DFT results

Task: estimate the rev-vdW-DF2 result for H–I bond cleavage (HI* → H* + I*) on the F-covered (14.5 atoms/nm²) Si termination of tetragonal WSi₂(112) (periodic surface cell of 1.24 square nanometres) (remark: this method missed its lab check on clean surfaces' barriers; the layer has a lower arrangement that the search missed; the surface itself rearranges; counts from the reactant's rearranged layer; the top may be too high, as its layer is in a higher form than the reactant's; may include a further rebuilding of the surface).
Answer: TS energy vs. gas-phase reactant 0.36 eV and TS energy shift, covered minus clean surface, gas-referenced 0.70 eV

Task: estimate the optB88-vdW//rev-vdW-DF2 result for the surface step Mo(C₆H₆)₂* → Mo(cyclo[CCHCHCHCHCH])(C₆H₆)* + H* on an Mo(321) surface pre-dosed with 6.6 CO per nm² (periodic surface cell of 1.67 square nanometres) (remark: the same calculation in rev-vdW-DF2 missed its lab check on clean surfaces' barriers).
Answer: TS energy vs. gas-phase reactant -2.52 eV

Q: What does r²SCAN+rVV10//rev-vdW-DF2 give for the loss of one O atom from adsorbed HCOOH to the Ru(0001) surface, leaving CHOH* and O*, at a chlorine precoverage of 5.9 atoms per nm² (periodic surface cell of 1.02 square nanometres) (remark: the same calculation in rev-vdW-DF2 missed its lab check on clean surfaces' barriers; any barrier to entering the layer is left out)?
A: The TS energy vs. gas-phase reactant is 0.02 eV.

Task: estimate the RPBE//rev-vdW-DF2 result for breakdown of IrCl(CO)₃* into IrCl(CO)₂* and CO* on an Ir(111) surface carrying a preadsorbed Al layer of 11.6 atoms per nm² (periodic surface cell of 1.03 square nanometres) (remark: the search may have missed a lower arrangement of the layer; the path may rise further; only an estimate, as no saddle converged; further bonds break past the saddle).
Answer: TS energy vs. gas-phase reactant 0.65 eV

Q: What does optB88-vdW//rev-vdW-DF2 give for the elementary step Rh(acac)3* → Rh(acac)2* + acac* on Rh(211) with 0.6 CH₃ nm⁻² preadsorbed (1.78 nm² cell, acac: acetylacetonate) (remark: the same calculation in rev-vdW-DF2 missed its lab check on clean surfaces' barriers; any barrier to entering the layer is left out; DFT didn't follow the whole path)?
A: The TS energy vs. gas-phase reactant is -2.06 eV.

Q: What does r²SCAN+rVV10//rev-vdW-DF2 give for the reaction TiCpCl3* → TiCl3* + (Cp)* on Al-terminated γ-TiAl(110) precovered with 6.6 H per nm² (1.37 nm² cell) (remark: the same calculation in rev-vdW-DF2 missed its lab check on clean surfaces' barriers; the energy of spin polarization is rev-vdW-DF2's; counts from the reactant's rearranged layer; the top may be too high, as its layer is in a higher form than the reactant's; DFT didn't follow the whole path; the slab's lower magnetic state isn't used)?
A: The TS energy vs. gas-phase reactant is -0.78 eV.

Task: estimate the RPBE//rev-vdW-DF2 result for the reaction Ni(iPr-amd)2* → Ni(iPr-amd)* + iPr-amd* on Ni/Si-terminated NiSi(111) precovered with 2.6 Si per nm² (1.54 nm² cell, iPr-amd: N,N'-diisopropylacetamidinate) (remark: the path may rise further; only an estimate, as no saddle converged).
Answer: TS energy vs. gas-phase reactant 1.33 eV

Q: What does rev-vdW-DF2 give for the reaction Ru(acac)2(CO)2* → Ru(acac)(CO)2* + acac* on Al-terminated RuAl(100) precovered with 11.2 H per nm² (1.61 nm² cell, acac: acetylacetonate) (remark: this method missed its lab check on clean surfaces' barriers; any barrier to entering the layer is left out; the saddle is mainly another motion than the bond's breaking)?
A: The TS energy vs. gas-phase reactant is -4.57 eV.

Task: estimate the RPBE//rev-vdW-DF2 result for the reaction SiI₃CH₃* → CH₃* + SiI₃* on Si/Ti-terminated C54-TiSi₂(131) (axes a < b < c) (remark: it probably has a faster way to split; only an estimate, as no saddle converged).
Answer: TS energy vs. gas-phase reactant -0.26 eV

Q: What does r²SCAN+rVV10//rev-vdW-DF2 give for the reaction IrCl(CO)3* → IrCl(CO)2* + CO* on Si-terminated IrSi(011) (axes b < a < c) precovered with 3.8 N(CH3)2 per nm² (periodic surface cell of 1.57 square nanometres) (remark: the same calculation in rev-vdW-DF2 missed its lab check on clean surfaces' barriers; the saddle has no imaginary mode on a rigid slab; any barrier to entering the layer is left out; the top lies below the separated reactants or products)?
A: The TS energy vs. gas-phase reactant is -2.89 eV.

Task: estimate the rev-vdW-DF2 result for the reaction Cu(hfac)(cod)* → Cu(cyclo[CH2CH2CHCHCH2CHCHCH])(hfac)* + H* on Al-terminated θ-CuAl2(001) precovered with 1.6 hfac per nm² (1.83 nm² cell, cod: 1,5-cyclooctadiene, hfac: hexafluoroacetylacetonate) (remark: this method missed its lab check on clean surfaces' barriers; the barrier may be far too high, as the path may not begin at the reactant's lowest pose; the surface itself rearranges; the layer rearranges into a higher form than its reference, and a lower one may exist; the barrier may be too low, as DFT didn't follow the whole path).
Answer: TS energy vs. gas-phase reactant -0.58 eV

Q: What does rev-vdW-DF2 give for SiH₃CH₃* → CH₃* + SiH₃* on Co-precovered, Si-terminated CoSi₂(111) (5.4 Co/nm²) (periodic surface cell of 1.12 square nanometres) (remark: this method missed its lab check on clean surfaces' barriers; only an estimate, as no saddle converged)?
A: The TS energy vs. gas-phase reactant is -1.18 eV.